harmonic transition-state theory on optB88-vdW//rev-vdW-DF2 predicts that the step in which adsorbed RhCl(PF3)2 and adsorbed Al react to give adsorbed Rh(PF3)2 and adsorbed AlCl on Rh(211) (remark: the same calculation in rev-vdW-DF2 missed its lab check on barriers; a bond is so stretched that an adsorbate may be little more than its pieces; the barrier may be far too high, as the path may not begin at the reactant's lowest pose; the path may not begin at the reactant's pose; further bonds break past the saddle) has a base-10 logarithm of the per-site forward rate constant in s⁻¹ at 200 °C and unit coverages of 5.1, a base-10 logarithm of the per-site forward rate constant in s⁻¹ at 300 °C and unit coverages of 6.3 and a base-10 logarithm of the per-site forward rate constant in s⁻¹ at 400 °C and unit coverages of 7.2.
harmonic transition-state theory on rev-vdW-DF2 predicts that the reaction Ir(MeCp)(cod)* → Ir(cyclo[CCH2CH2CHCHCH2CH2CH])(MeCp)* + H* on Ir(111) precovered with 7.4 O per nm² (1.61 nm² cell, cod: 1,5-cyclooctadiene) (remark: this method missed its lab check on clean surfaces' barriers; includes a transfer of charge that depends on the cell, and is probably overstated; may be too fast, as any rise to the separated fragments isn't counted) has a log10 of the forward rate constant in s⁻¹ at 200 °C of 0.8, a log10 of the forward rate constant in s⁻¹ at 300 °C of 2.9 and a log10 of the forward rate constant in s⁻¹ at 400 °C of 4.3.
harmonic transition-state theory on r2SCAN+rVV10//rev-vdW-DF2 predicts that the reaction Al(C2H5)2(acac)* → Al(C2H5)(acac)* + C2H5* on Al-terminated Ni2Al3(10-11) (acac: acetylacetonate) (remark: the same calculation in rev-vdW-DF2 missed its lab check on barriers) has a log10 of the forward rate constant in s⁻¹ at 200 °C of 9.3, a log10 of the forward rate constant in s⁻¹ at 300 °C of 9.7, a log10 of the forward rate constant in s⁻¹ at 400 °C of 10.0, a log10 k_b (s⁻¹ per site, unit coverages) at 300 °C of 5.9 and a base-10 logarithm of the reactive sticking coefficient at 300 °C of 0.0.
harmonic transition-state theory on r2SCAN+rVV10//rev-vdW-DF2 predicts that the reaction SiH3CH3* → CH3* + SiH3* on Ru/Si-terminated CsCl-type RuSi(110) precovered with 13.4 O per nm² (in-plane cell area 0.97 nm²) (remark: the same calculation in rev-vdW-DF2 missed its lab check on clean surfaces' barriers; the surface itself rearranges; the layer rearranges into a lower form than its reference; it may split as it lands; the layer has a lower arrangement that the search missed; counts from the reactant's rearranged layer; the top may be too high, as its layer is in a higher form than the reactant's; may include a further rebuilding of the surface) has a log10 of the forward rate constant in s⁻¹ at 200 °C of -30.9, a log10 of the forward rate constant in s⁻¹ at 300 °C of -23.7 and a log10 of the forward rate constant in s⁻¹ at 400 °C of -18.6.
harmonic transition-state theory on optB88-vdW//rev-vdW-DF2 gives the elementary step N2H4* + Br* → NH2NH* + HBr* on β-Mo2N(001) with mixed Mo/N termination (remark: the same calculation in rev-vdW-DF2 missed its lab check on barriers; a lower minimum lies just before the saddle; no saddle, and the path may rise further) a base-10 logarithm of the per-site forward rate constant in s⁻¹ at 200 °C and unit coverages of -3.4, a base-10 logarithm of the per-site forward rate constant in s⁻¹ at 300 °C and unit coverages of -0.4 and a base-10 logarithm of the per-site forward rate constant in s⁻¹ at 400 °C and unit coverages of 1.8.
harmonic transition-state theory on r2SCAN+rVV10//rev-vdW-DF2 predicts that the Cu(acac)2* → Cu(acac)* + acac* step on θ-phase CuAl2(001), Al-terminated, bearing 2.7 adsorbed C2H5 per nm² (1.83 nm² cell, acac: acetylacetonate) (remark: the same calculation in rev-vdW-DF2 missed its lab check on clean surfaces' barriers; the surface itself rearranges; it may split as it lands; the saddle has no imaginary mode on a rigid slab; an earlier saddle may be higher; may be too fast, as any rise to the separated fragments isn't counted) has a log10 of the forward rate constant in s⁻¹ at 200 °C of 6.0 and a log10 of the forward rate constant in s⁻¹ at 300 °C of 7.2.
harmonic transition-state theory on r2SCAN+rVV10//rev-vdW-DF2 gives the step BH3* + F* → BH2* + HF* on Mo(321) with a preadsorbed F coverage of 10.8 nm⁻² (in-plane cell area 1.11 nm²) (remark: the same calculation in rev-vdW-DF2 missed its lab check on clean surfaces' barriers; the layer rearranges into a higher form than its reference, and a lower one may exist) a base-10 logarithm of the per-site forward rate constant in s⁻¹ at 200 °C and unit coverages of 1.2, a base-10 logarithm of the per-site forward rate constant in s⁻¹ at 300 °C and unit coverages of 3.4 and a base-10 logarithm of the per-site forward rate constant in s⁻¹ at 400 °C and unit coverages of 4.9.
harmonic transition-state theory on rev-vdW-DF2 gives the reaction AlClI3* → AlI3* + Cl* on Al/Cu-terminated η2-CuAl(001) (axes b < c < a) (remark: this method missed its lab check on barriers) a log10 of the forward rate constant in s⁻¹ at 200 °C of 12.2, a log10 of the forward rate constant in s⁻¹ at 300 °C of 12.3, a log10 of the forward rate constant in s⁻¹ at 400 °C of 12.3 and a log10 k_b (s⁻¹ per site, unit coverages) at 300 °C of 11.7.